Calculated properties

When C6H4Ag2N8 (Pna21) is calculated with r2SCAN+rVV10, the band gap pressure coefficient is -83.7 meV/GPa, the calculated volume deformation potential of the band gap a_V is 1.91 eV, the calculated direct-gap volume deformation potential a_V is 2.14 eV and the bulk modulus (K) is 22.8 GPa.

We ran r2SCAN shifted to the HSE06 gap on NaAgZn2F6 (C2/c) and found that its direct absorption edge (α = 1 μm⁻¹) is 5.11 eV, its calculated offset of the absorption onset above the band gap is 0.86 eV, its direct absorption edge (α = 10 μm⁻¹) is 6.74 eV, its α_dir(589 nm) is 0.00 per μm and its ideal solar cell efficiency for a 0.5 μm thick absorber with direct absorption only is 0.0 %.

When La6Au5In (Immm) is calculated with r²SCAN, the 5s-projected electron count per In site in the occupied bands is 1.2, the normalized first moment of the occupied In 5s projected density of states about E_F is -5.43 eV, the 5p-projected electron count per In site in the occupied bands is 2.2 and the normalized first moment of the occupied In 5p projected density of states about E_F is -1.57 eV.

We ran r²SCAN on Sn-119 Mossbauer data on BiCm3Sn4O14 (R-3m) and found that its mean isomer shift δ with respect to CaSnO3 or SnO2 is 0.13 mm/s.

We ran r²SCAN on CsRbAt2O6 (Pm) and found that its absolute value of the nuclear quadrupole coupling constant of rubidium is 2.69 MHz and its highest Rb NQR frequency is 1.55 MHz.

When Cs4RbNaSb2 (P-6m2) is calculated with r2SCAN+rVV10 shifted to the HSE06 gap, the calculated offset of the absorption onset above the band gap is 0.57 eV, the direct absorption edge (α = 10 μm⁻¹) is 1.54 eV, the α_dir(589 nm) is 25 per μm and the ideal solar cell efficiency for a 0.5 μm thick absorber with direct absorption only is 13.4 %.

When Hf2Te (C2/m) is calculated with r²SCAN, the electronic density of states at the Fermi level N(E_F) is 0.59 per eV per atom.

When Sr2CuAu6Si (R-3m) is calculated with r²SCAN, the absorptive part of the interband relative permittivity at 3 eV is 7.5 and the absorptive part of the interband relative permittivity at 5 eV is 4.4.

We ran r²SCAN on Ba3Ga2Sn7 (P2/m) and found that its absorptive part of the interband relative permittivity at 0.5 eV is 58, its absorptive part of the interband relative permittivity at 0.75 eV is 44, its absorptive part of the interband relative permittivity at 1 eV is 42, its absorptive part of the interband relative permittivity at 1.25 eV is 35, its absorptive part of the interband relative permittivity at 1.5 eV is 27 and its absorptive part of the interband relative permittivity at 2 eV is 21.

We ran r²SCAN on V2FePt (P4/mmm) and found that its unscreened free-electron (Drude) plasma energy is 4.50 eV, its lowest principal unscreened plasma frequency is 2.55 eV, its lowest plasmon excitation energy is 11.63 eV, its α_s (opaque sample) is 36 %, its luminous transmittance T_lum for a 10 nm thin film is 12 % and its spectral extent of optical hyperbolicity is 0.00 eV.

When HfPdAgIn (F-43m) is calculated with r²SCAN, the absorptive part of the interband relative permittivity at 0.5 eV is 19, the absorptive part of the interband relative permittivity at 0.75 eV is 19, the absorptive part of the interband relative permittivity at 1 eV is 23, the absorptive part of the interband relative permittivity at 1.25 eV is 30, the absorptive part of the interband relative permittivity at 1.5 eV is 25 and the absorptive part of the interband relative permittivity at 2 eV is 12.

We ran r2SCAN+U on Li2AcNpF8 (I-4) and found that its magnetization is 0.28 T.